First-principles data

CeAu₄Zn₂ (#139) by r²SCAN -> crystal density 13.41 g cm⁻³, decomposition energy (negative if stable) -15 meV per atom, energy of cohesion 3.49 eV/atom, total density of states (TDOS) at E<sub>F</sub> 0.46 per eV per atom
K<sub>3</sub>SbS<sub>3</sub> (P2<sub>1</sub>3) by HSE -> calculated E<sub>g</sub> (direct) 3.65 eV, calculated band gap with SOC 3.51 eV
RbK₂Ag₃As₂ (#166), temperature: 600, bands: hse06, carriers: holes, doping: 19 by r2SCAN's bands fitted to HSE06's (without spin-orbit coupling) -> electronic gap of the bands employed (HSE06 hybrid functional) 1.62 eV
Sc<sub>3</sub>TaN<sub>4</sub> (P6<sub>3</sub>/mmc), gap: HSE06 by Meep, on r2SCAN -> two-pitch best-focus delta of the mask 8.5 nm, dense L/S contrast of the mask 99.6 %
Rb<sub>2</sub>SnO<sub>2</sub> (P2<sub>1</sub>2<sub>1</sub>2<sub>1</sub>) by HSEsol -> magnetization M 0.00 Bohr magnetons per atom
CdAl4O7 (C2/c) by r2SCAN0 (remark: without LO-TO splitting) -> highest phonon wavenumber at q = 0 (without LO–TO splitting) 951 cm^-1
TaVCo<sub>4</sub> (F-43m) by r2SCAN, with independent particles -> extinction coefficient κ of the film at a wavelength of 365 nm 3.43, n<sub>film</sub>(365 nm) 2.74
PrSi (Pnma) by r²SCAN -> clean-limit λ<sub>L</sub> (r2SCAN, SOC-corrected where applicable) 73 nm, ξ<sub>clean</sub> (r²SCAN, incl. spin-orbit coupling correction, if any) 1313 nm, λ⟨ω²⟩ (r2SCAN, with any SOC correction) 171 meV², ω<sub>log</sub> (r2SCAN, with any SOC correction) 16.3 meV